* C12H8AgAsF6N4S [P-1]: r2SCAN+rVV10 field gradient Vzz (S) 15.0 ×10²¹ V/m², field gradient's asymmetry (S) 0.43, quadrupole coupling size (S) 25.2 MHz, highest NQR line (S) 13.0 MHz
* Ba2In2Bi2Sb [C2/m]: r2SCAN+rVV10 field gradient Vzz (Sb) 28.4 ×10²¹ V/m², field gradient's asymmetry (Sb) 0.03, quadrupole coupling size (Sb) 373 MHz, highest NQR line (Sb) 112 MHz